First-principles data

compound; theory; remark; E_f(Ta_Al) with respect to solid Ta and Al [eV]; energy of the impurity at this site relative to the same kind of site 4.4 Å deep (negative means more stable here) [eV]
IrAl(110) slab with one Ta atom substituted at the Al site 2.2 Å below its Al/Ir-terminated surface; r²SCAN+rVV10 on rescaled rev-vdW-DF2 geometries; the same calculation in rev-vdW-DF2 missed its lab check on pure metals; 0.75; -0.73